DFT results

crystal; symmetry; system; method; remark; result
orthorhombic CaN2H14B2; Pbcn, no. 60; -; r2SCAN+rVV10 shifted to the HSE06 gap; -; "n (E ∥ a, λ = 589 nm) 1.61; refractive index n_b at 589 nm 1.61; n_c(589 nm) 1.60"
YSc2P3; P-3m1; -; DFT (r2SCAN); -; mean atomic volume 20.1 Å3/atom
Sr2HoBiO6; P21/c; -; DFT (r2SCAN); -; "first-neighbor distance r(Bi–O) 2.10 Å; first-neighbor distance r(Ho–O) 2.22 Å; first-neighbor distance r(Sr–O) 2.52 Å"
rhombohedral Pa2O4F; R-3m, no. 166; -; DFT (r2SCAN); -; "volume-normalized absorption cross section of a small nanosphere in water (400–700 nm) 0.88 μm²/μm³; volume-normalized absorption cross section of a small nanosphere in water (700–1350 nm) 7.1 μm²/μm³"
monoclinic GaIrSr4; C2/c, no. 15; -; DFT (r2SCAN); -; computed E_g (with SOC) 0.00 eV
monoclinic TlRbSe5; Cm, no. 8; -; r2SCAN+rVV10; -; effective mass of electrons 0.35 m_0
orthorhombic Co4GeB; Pnma, no. 62; -; DFT (r2SCAN); -; "magnitude of the B quadrupole coupling constant 0.287 MHz; B NQR frequency ν_NQR (highest line) 0.148 MHz"
rhombohedral IrLaBa; R-3m, no. 166; 193Ir Mössbauer spectrum; r2SCAN+rVV10; -; iridium isomer shift referenced to metallic iridium 3.45 mm/s
orthorhombic Sn3Sc2; Fdd2, no. 43; -; DFT (r2SCAN); -; bulk modulus 70 GPa
tetragonal AgCu2La5; I4/mcm, no. 140; -; DFT (r2SCAN); -; magnetic moment on the silver atom 0.06 μ_B
Y3PtIn3Ge2; P-62m; -; DFT (r2SCAN); -; "intraband plasma frequency 3.32 eV; root mean square (RMS) electron velocity on the Fermi surface 4.65 ×10⁵ m/s; figure of merit ρ_0λ 22.0 ×10⁻¹⁶ Ω m²; smallest principal plasma frequency 3.00 eV; Drude plasma energy (maximum over directions) 3.47 eV; resistivity scaling figure of merit ρλ for the best axis 20.7 ×10⁻¹⁶ Ω m²"
Cs2CrRhS4; C2/c; -; r2SCAN+rVV10; -; net magnetization 0.00 Bohr magnetons per atom
triclinic IrY6I10; P-1, no. 2; -; r2SCAN+rVV10; -; "elastic modulus c45 1.4 GPa; elastic modulus c46 -1.2 GPa; elastic modulus c56 -0.3 GPa"
tetragonal PaCr2CdO8; I-4m2, no. 119; -; r2SCAN+U shifted to the HSE06 gap; -; "index of refraction at 589 nm for light polarized perpendicular to the c-axis 2.31; n_c(589 nm) 2.63"
cubic Y3BBi; Pm-3m, no. 221; -; r2SCAN+rVV10; -; "intraband plasma frequency 3.44 eV; root mean square (RMS) electron velocity on the Fermi surface 4.64 ×10⁵ m/s; figure of merit ρ_0λ 20.1 ×10⁻¹⁶ Ω m²"
hexagonal Co3TeO8; P6_3mc, no. 186; -; r2SCAN+U; -; magnetic moment on the cobalt atom 0.16 μ_B
hexagonal ordered Sc2In0.5Ga0.5C; P-6m2, no. 187; -; DFT (r2SCAN); -; "magnitude of the Ga quadrupole coupling constant 86.7 MHz; Ga NQR frequency ν_NQR (highest line) 43.4 MHz; carbon electric field gradient (V_zz) 0.51 ×10²¹ V/m²; C quadrupolar asymmetry parameter η_Q 0.00"
tetragonal Ru4Sc3Si; P4/mmm, no. 123; -; DFT (r2SCAN); -; "shear modulus μ 65.5 GPa; Young modulus 174 GPa; transverse contraction ratio 0.33; volumetric mass density 7.73 g/cm^3; bulk modulus under hydrostatic loading 173 GPa; universal elastic anisotropy index 1.0"
tetragonal Sc3SiC; P4/mbm, no. 127; -; DFT (r2SCAN); -; "wavelength of the dip in reflectivity 430 nm; reflectance at the dip minimum 40 %"
tetragonal In2Pt2Ba; I4/mmm, no. 139; -; DFT (r2SCAN); metallic, and in good metals electrons carry most of the heat; "electronic thermal conductivity κ_e at 300 K estimated using the Wiedemann-Franz law 38 W m-1 K-1; ratio of bulk modulus to shear modulus 4.06; compressional wave velocity 3.27 km/s; shear sound velocity 1.41 km/s; mean sound velocity v_m 1.59 km/s; θ_Debye 164 K; minimum lattice thermal conductivity 0.40 W m-1 K-1"
hexagonal Zn2CuRhSr4; P-6m2, no. 187; -; r2SCAN+rVV10; -; "rhodium electric field gradient (V_zz) 3.96 ×10²¹ V/m²; Rh quadrupolar asymmetry parameter η_Q 0.00; copper electric field gradient (V_zz) 3.57 ×10²¹ V/m²; Cu quadrupolar asymmetry parameter η_Q 0.00; magnitude of the Cu quadrupole coupling constant 19.0 MHz; Cu NQR frequency ν_NQR (highest line) 9.48 MHz"
Y3Pd13B2; P6/mmm; -; DFT (r2SCAN); -; average interband dielectric loss factor ε″ over the 800–2500 nm band 42
monoclinic PdCuRbSe5; P2_1/m, no. 11; -; DFT (r2SCAN); -; "m_e* (DOS) 2.2 m_0; effective density of states in the conduction band at 300 K 7.9e+19 per cm³; energy offset of the second conduction band from the first 0.24 eV; hole effective mass 1.3 m_0; hole density-of-states effective mass 2.7 m_0; N_V (300 K) 1.1e+20 per cm³"
tetragonal PdRh3Mg4; I4/mmm, no. 139; -; DFT (r2SCAN); -; mean atomic volume 14.9 Å3/atom